compound; case; functional; remark; shortest bond from adsorbate Mo to surface Co [Å]; shortest bond from adsorbate Cl to surface Co [Å]; largest change in Mo-Cl bond length on adsorption [Å]
MoCl5 adsorbed on the bare (0001) facet of Co; coverage 1.19 per nm², intact; r2SCAN+rVV10; at best metastable, as a reacted form is lower in r2SCAN+rVV10; 2.57; 2.33; 0.337